Calculated properties

We ran r²SCAN ΔSCF on an O atom (neighbours Ga at 1.86 Å (which has 4 O), Ga at 1.88 Å (4 O), Zn at 2.02 Å (4 O), Zn at 2.18 Å (4 O); H at 2.25 Å; 2.25 Å from the defect) at interstitial H (charge -1; as H on metal; nearest metals Zn at 1.7 Å, Ga at 1.9 Å, Zn at 2.1 Å, Ga at 2.4 Å and Zn at 2.9 Å) in a-In–Ga–Zn–O with cation ratio In:Ga:Zn = 1:3:6 (remark: not checked against measurements; a learned potential made the glass; usually not the lowest form at this charge; without the cell's charged background, about 0.2 eV higher per unit of positive charge) and found that its O 1s core-level binding energy shift relative to the O average in the defect-free film is 0.71 eV.
When an O atom (bonded to 3 Hf at 2.06 to 2.12 Å; 3.6 Å from the defect's centre; 2.0 Å into the amorphous HfO2 from the interface) at an O vacancy with added H (charge +1; at the interface) in a stack of amorphous SiO2 capped with amorphous HfO2 is calculated with HSE06 ΔSCF (remark: atoms' shifts narrowly missed their lab check; one small model of the interface), the ΔBE(O 1s) vs. the interior mean of defect-free amorphous HfO2 is 0.42 eV.
We ran PBEsol ΔSCF on r²SCAN+rVV10 geometries on an O atom (bonded to Mo, and to Ir of the surface) of intact adsorbed MoOCl4 on Ir(111), with a quarter layer of O in fcc hollows (2×2) (coverage 0.98 per nm²) (remark: not checked against measurements; at best metastable, as a reacted form is lower) and found that its O 1s BE shift (after adding the work function of the surface without adsorbates, reference: O attached to Mo in MoOCl4 vapor) is -2.89 eV.
When an O atom (neighbours In at 2.05 Å (which has 6 O), In at 2.05 Å (6 O), In at 2.11 Å (6 O)) in amorphous In-Ga-Zn oxide (In:Ga:Zn = 3:1:1) (defect-free, quenched sample 7) is calculated with r²SCAN ΔSCF (remark: not checked against measurements; a learned potential made the glass), the O 1s core-level binding energy shift relative to the O average in the defect-free film is -0.23 eV.
When an O atom (in a molecule with no bond to the surface; bonded to H and Si; accepting an H bond from O, donating an H bond to O) of intact adsorbed SiMe3(OH) on amorphous SiO2 with a surface OH density of 4.1 nm⁻² (coverage 0.69 × 10¹⁴ cm⁻²) is calculated with HSE06 ΔSCF on r²SCAN+rVV10 geometries (remark: not checked against measurements; one small patch, and a learned potential made the glass; the surface is metastable, as it has a lower form), the core-level O 1s binding-energy shift (relative to O bonded to H and Si in gaseous SiMe3(OH)) is -0.34 eV.
We ran r²SCAN ΔSCF on the H_i-N_O associate in rhombohedral perovskite lanthanum aluminium oxide (charge 0, atom: O with 2 Al at 1.91 Å and 4 La at 2.44 to 2.82 Å, 4.7 Å from the defect) (remark: such values missed their lab check) and found that its O 1s core-level shift (CLS) referenced to the ideal bulk crystal is 0.08 eV, its initial-state component of the oxygen 1s XPS chemical shift, referenced to the defect-free host is 0.09 eV and its final-state term of the O 1s CLS (referenced to the defect-free bulk) is -0.01 eV.
When Nb on Zr's site next to interstitial F in monoclinic ZrO2 (space group P21/c) (charge 0, atom: O with 1 Nb at 1.92 Å and 2 Zr at 2.16 to 2.24 Å, 1.9 Å from the defect) is calculated with r²SCAN ΔSCF (remark: such values missed their lab check), the O 1s core-level shift relative to the same site in the perfect crystal is 0.52 eV, the O 1s core-level shift with respect to the site-averaged pristine bulk value is 0.30 eV, the O 1s initial-state CLS vs. the equivalent site in defect-free bulk is 0.68 eV and the final-state term of the O 1s CLS (referenced to the equivalent site in the defect-free bulk) is -0.16 eV.
We ran r²SCAN ΔSCF on the O atom (of those within 4 Å) whose 1s level changes most at an O vacancy holding one H (charge +1) in amorphous Ga-Zn oxide (Ga:Zn = 1:1) (remark: not checked against measurements; a learned potential made the glass; without the cell's charged background, about 0.2 eV higher per unit of positive charge; some sites include a lasting rearrangement of the glass) and found that its O 1s core-level shift (CLS) from the mean O 1s binding energy of the defect-free film, averaged over the 4 sites with 1 Ga and 2 Zn nearest neighbours is -0.12 eV.
We ran r²SCAN ΔSCF on HSE06 geometries on an O atom (bonded to 2 Si at 1.62 to 1.63 Å with an angle of 137°; 3.5 Å from the defect's centre; 3.0 Å into the amorphous SiO2 from the interface) at a Si dangling bond (backed by three Si, a centre of the Pb family) with added NH2 (charge 0; 0.1 Å into the amorphous SiO2 from the interface) in a stack of Si(001) with an overlayer of SiO2 (model 3) (remark: atoms' shifts narrowly missed their lab check; one small model of the interface) and found that its ΔBE (O 1s, same atom, with defect minus without) is 0.08 eV.
When a surface O atom (bonded to 2 La, and to Si of the adsorbate; 0.1 Å above the adsorbate-free surface's top heavy atom) beside reacted SiHCl3 (split into Cl2HSi (on O) and Cl (on La)) on hydroxylated hexagonal La2O3(0001) surface at a coverage of 10.0 OH nm⁻² (coverage 0.83 × 10¹⁴ cm⁻²) is calculated with r²SCAN ΔSCF on r²SCAN+rVV10 geometries (remark: its lab check passed, but had no case like this; one of several forms of this termination; the surface is metastable, as it has a lower form; the substrate's O line converged slowly; other products may be lower; a little less sure, as it converged slowly), the EB(O 1s) − EB(substrate O 1s) is 2.43 eV and the final-state term of ΔEB(O 1s) relative to the substrate peak is 1.06 eV.
When an O atom (neighbours Ga at 1.82 Å (which has 4 O), Zn at 1.95 Å (4 O), Ga at 2.01 Å (4 O); 2.88 Å from the defect) at an O vacancy (charge 0; the missing O was bonded to 3 Ga; nearest metals Ga at 1.5 Å, Ga at 1.5 Å, Ga at 2.0 Å, Ga at 3.2 Å and Zn at 3.3 Å) in amorphous Ga-Zn oxide (Ga:Zn = 5:1) is calculated with LAK ΔSCF on r²SCAN geometries (remark: not checked against measurements; a learned potential made the glass), the O 1s core-level binding energy shift relative to the O average in the defect-free film is -0.86 eV.
We ran HSE06 ΔSCF on r²SCAN geometries on an O atom (neighbours In at 2.09 Å (which has 5 O), In at 2.12 Å (6 O), In at 2.20 Å (5 O), In at 2.39 Å (5 O); 2.7 Å from the defect) at interstitial H (charge -1; as H on metal; nearest metals In at 1.8 Å, In at 2.3 Å, In at 2.4 Å, In at 3.6 Å and In at 3.7 Å) in indium zinc oxide (amorphous, 5 In per 1 Zn) (remark: not checked against measurements; a learned potential made the glass; usually not the lowest form at this charge; includes a lasting rearrangement of the glass; without the cell's charged background, about 0.2 eV higher per unit of positive charge) and found that its O 1s core-level binding energy shift relative to the O average in the defect-free film is 0.41 eV.
We ran r²SCAN ΔSCF on an O atom (neighbours Ga at 1.75 Å (which has 4 O), Zn at 1.90 Å (4 O), In at 2.16 Å (4 O); 3.3 Å from the defect) at an O vacancy with one H 2.5 Å away (charge -1; as H on metal; the missing O was bonded to 2 In and 2 Zn; the metals nearest to the vacant site are In at 1.7 Å, Zn at 1.8 Å, In at 2.1 Å, Zn at 2.3 Å and Ga at 3.4 Å) in amorphous InGaZnO4 with a low mass density of 5.24 g cm⁻³ (remark: not checked against measurements; a learned potential made the glass; it may ionize in a larger cell; metals trap two of the electrons, and in HSE06 such forms are almost never as stable as charge +1; without the cell's charged background, about 0.2 eV higher per unit of positive charge) and found that its O 1s core-level binding energy shift relative to the O average in the defect-free film is -0.47 eV.
When an O atom (bonded to 2 Hf at 2.05 to 2.17 Å and 2 W at 2.08 to 2.34 Å; 2.4 Å from the defect's centre; 1.8 Å into the monoclinic HfO2(010) from the electrode's outer plane) at interstitial H (1.3 Å outside the electrode's outer plane) in a stack of sandwich of m-phase HfO2(010) between tungsten (110) slabs (oxygen content raised by 5.6 atoms per nm²) is calculated with PBEsol ΔSCF on r²SCAN geometries (remark: atoms' shifts narrowly missed their lab check; one small model of the interface), the ΔBE (O 1s, same atom, with defect minus without) is 0.28 eV, the initial-state component of the O 1s CLS vs. the same atom in the defect-free cell is 0.33 eV and the final-state relaxation contribution to the O 1s BE shift vs. the same atom with no defect is -0.05 eV.
When an O atom (bonded to 3 Al at 1.72 to 1.88 Å; 3.5 Å from the defect's centre; 2.8 Å into the amorphous Al2O3 from the interface) at a Ga dangling bond (backed by two As and one O) with added F (charge 0; at the interface) in a stack of Al2O3/cation-terminated In0.5Ga0.5As(001) is calculated with PBEsol ΔSCF on HSE06 geometries (remark: atoms' shifts narrowly missed their lab check; one small model of the interface; the alloy is an ordered stand-in), the ΔBE(O 1s) vs. the interior mean of defect-free amorphous Al2O3 is -1.08 eV, the initial-state component of the O 1s binding-energy shift, referenced to the average peak position inside the pristine a-Al2O3 is -1.09 eV and the core-hole screening part of the oxygen 1s XPS peak shift from the mean position inside the defect-free amorphous Al2O3 layer is 0.01 eV.
We ran PBEsol ΔSCF on HSE06 geometries on an O atom (bonded to 1 Si at 1.62 Å and 2 Al at 1.81 to 2.09 Å; 3.1 Å from the defect's centre; 3.1 Å into the amorphous Al2SiO5 from the interface at the Ga face (0001) of GaN) at a Ga dangling bond (backed by three N) with added OH (charge 0; 0.2 Å into the amorphous Al2SiO5 from the interface at the Ga face (0001) of GaN) in a stack of GaN(0001)–Al2SiO5 interface structure (remark: atoms' shifts narrowly missed their lab check; one small model of the interface) and found that its ΔBE(O 1s) vs. the interior mean of defect-free amorphous Al2SiO5 is -0.07 eV, its initial-state component of the O 1s binding-energy shift, referenced to the average peak position inside the pristine a-Al2SiO5 is 0.04 eV and its core-hole screening part of the oxygen 1s XPS peak shift from the mean position inside the defect-free amorphous Al2SiO5 layer is -0.11 eV.
We ran LAK ΔSCF on r²SCAN geometries on an O atom (of a hydroxyl; neighbours Zn at 1.97 Å (which has 4 O), Zn at 2.06 Å (3 O), Zn at 2.36 Å (5 O); H at 0.984 Å; 0.98 Å from the defect) at interstitial H (charge -1; as a hydroxyl; nearest metals Zn at 2.5 Å, Zn at 2.6 Å, Zn at 2.7 Å, Zn at 2.8 Å and Zn at 2.9 Å) in gallium zinc oxide (amorphous, 1 Ga per 5 Zn) (remark: a learned potential made the glass; metals trap two of the electrons, and in HSE06 such forms are almost never as stable as charge +1; includes a lasting rearrangement of the glass; without the cell's charged background, about 0.2 eV higher per unit of positive charge) and found that its O 1s core-level binding energy shift relative to the O average in the defect-free film is 1.02 eV.
We ran HSE06 ΔSCF on r²SCAN geometries on an O atom (neighbours Ga at 1.86 Å (which has 4 O), Zn at 2.01 Å (4 O), Zn at 2.04 Å (4 O), In at 2.23 Å (4 O); 3.32 Å from the defect) at an O vacancy with one H 3.3 Å away (charge -1; as H on metal; the missing O was bonded to 2 In and 2 Zn; the metals nearest to the vacant site are In at 1.6 Å, Zn at 1.8 Å, Zn at 2.0 Å, Zn at 2.3 Å and Zn at 3.6 Å) in a-In–Ga–Zn–O with cation ratio In:Ga:Zn = 5:1:6 (remark: not checked against measurements; a learned potential made the glass; it may ionize in a larger cell; metals trap two of the electrons, and in HSE06 such forms are almost never as stable as charge +1; without the cell's charged background, about 0.2 eV higher per unit of positive charge) and found that its O 1s core-level binding energy shift relative to the O average in the defect-free film is 0.27 eV.
When an O atom (neighbours Ga at 1.93 Å (which has 4 O), Zn at 2.02 Å (4 O), Zn at 2.02 Å (4 O), In at 2.11 Å (4 O); 3.98 Å from the defect) at an O vacancy (charge 0; the missing O was bonded to 1 In, 2 Ga and 1 Zn; nearest metals In at 1.6 Å, Ga at 2.0 Å, Zn at 2.1 Å, Ga at 2.2 Å and Zn at 3.6 Å) in amorphous In-Ga-Zn oxide (In:Ga:Zn = 1:3:2) is calculated with r²SCAN ΔSCF (remark: not checked against measurements; a learned potential made the glass), the O 1s core-level binding energy shift relative to the O average in the defect-free film is 0.27 eV.
When an O atom (bonded to 1 H at 1.00 Å, 1 Zn at 1.99 Å and 1 In at 2.08 Å; bonded to the added H; 2.1 Å into the amorphous InGaZn4O7 from the interface) at N on O's site with added H (charge +6; 4.0 Å into the amorphous InGaZn4O7 from the interface) in a stack of amorphous InGaZn4O7 capped with amorphous HfO2 is calculated with PBEsol ΔSCF on HSE06 geometries (remark: atoms' shifts narrowly missed their lab check; one small model of the interface; includes a wider rearrangement of the stack; an unsure alignment; atoms move off their sites), the ΔBE(O 1s) vs. the interior mean of defect-free amorphous InGaZn4O7 is 1.25 eV, the initial-state component of the O 1s binding-energy shift, referenced to the average peak position inside the pristine a-InGaZn4O7 is 0.60 eV and the core-hole screening part of the oxygen 1s XPS peak shift from the mean position inside the defect-free amorphous InGaZn4O7 layer is 0.65 eV.
We ran r²SCAN ΔSCF on the La_Al-La_Al associate in alpha-aluminum(III) oxide (charge 0, atom: O with 4 Al at 1.89 to 2.12 Å and 1 La at 2.85 Å, 2.8 Å from the defect) (remark: such values missed their lab check) and found that its O 1s core-level shift (CLS) referenced to the ideal bulk crystal is 0.27 eV, its initial-state component of the oxygen 1s XPS chemical shift, referenced to the defect-free host is 0.52 eV and its final-state term of the O 1s CLS (referenced to the defect-free bulk) is -0.25 eV.
We ran r²SCAN ΔSCF on an O atom (neighbours Ga at 1.80 Å (which has 4 O), Ga at 1.84 Å (5 O), Zn at 2.01 Å (4 O)) in gallium zinc oxide (amorphous, 1 Ga per 2 Zn) (defect-free quenched configuration #4) (remark: not checked against measurements; a learned potential made the glass) and found that its O 1s core-level binding energy shift relative to the O average in the defect-free film is -0.49 eV.
We ran r²SCAN ΔSCF on a hydroxyl's O at an O vacancy holding two H (charge +2) in indium zinc oxide (amorphous, 2 In per 1 Zn) (remark: a learned potential made the glass; without the cell's charged background, about 0.2 eV higher per unit of positive charge; some sites include a lasting rearrangement of the glass) and found that its O 1s BE shift vs. the defect-free film's O mean (average of 8 sites) is 1.51 eV, its lowest of 8 site-resolved oxygen 1s binding-energy shifts, with the oxygen mean in the defect-free film taken as zero is 1.15 eV and its Eb(O 1s, highest of 8 sites) − Eb(O 1s, defect-free film mean) is 2.05 eV.
We ran HSE06 ΔSCF on r²SCAN geometries on an O atom (neighbours Ga at 1.87 Å (which has 4 O), Zn at 1.96 Å (4 O), In at 2.12 Å (5 O), Zn at 2.20 Å (5 O); 2.83 Å from the defect) at an O vacancy holding one H (charge +1; as H on metal; the missing O was bonded to 2 In and 1 Ga; nearest metals In at 2.1 Å, In at 2.3 Å, Ga at 2.7 Å, Zn at 3.0 Å and Ga at 3.2 Å) in a-In–Ga–Zn–O with cation ratio In:Ga:Zn = 2:1:3 (remark: not checked against measurements; a learned potential made the glass; includes a lasting rearrangement of the glass; without the cell's charged background, about 0.2 eV higher per unit of positive charge) and found that its O 1s core-level binding energy shift relative to the O average in the defect-free film is 0.15 eV.
When an O atom (bonded to 2 Si at 1.61 to 1.66 Å with an angle of 122°; 4.2 Å from the defect's centre; 1.6 Å into the amorphous SiO2 from the interface) at an O vacancy (charge +2; 0.4 Å into the orthorhombic Hf0.5Zr0.5O2 from the interface) in a stack of (100)-oriented orthorhombic Hf0.5Zr0.5O2 on amorphous SiO2 is calculated with PBEsol ΔSCF on HSE06 geometries (remark: atoms' shifts narrowly missed their lab check; one small model of the interface; the alloy is an ordered stand-in), the ΔBE (O 1s, same atom, with defect minus without) is 2.48 eV, the initial-state component of the O 1s CLS vs. the same atom in the defect-free cell is 1.95 eV and the final-state relaxation contribution to the O 1s BE shift vs. the same atom with no defect is 0.53 eV.
We ran HSE06 ΔSCF on an added O atom (bonded to 2 Al at 1.80 to 1.86 Å and 1 Ga at 2.02 Å; 0.6 Å into the amorphous Al2O3 from the interface) at interstitial O (charge -2; 0.6 Å into the amorphous Al2O3 from the interface) in a stack of amorphous Al2O3 on amorphous InGaZn4O7 (remark: atoms' shifts narrowly missed their lab check; one small model of the interface; includes a wider rearrangement of the stack) and found that its ΔBE(O 1s) vs. the interior mean of defect-free amorphous Al2O3 is -1.65 eV.
We ran r²SCAN ΔSCF on r²SCAN+rVV10 geometries on an O atom (bonded to C, and to In of the surface; accepting an H bond from O) of intact adsorbed hexafluoroacetylacetone (enol) on clean InP(110) (coverage 0.68 × 10¹⁴ cm⁻²) (remark: not checked against measurements) and found that its shift in O 1s binding energy from O bonded to C in gaseous Hhfac is -2.82 eV, its initial-state part of the O 1s shift (relative to O bonded to C in gaseous Hhfac) is -1.00 eV and its final-state (screening) contribution to the O 1s core-level binding-energy shift relative to O bonded to C in gaseous Hhfac is -1.82 eV.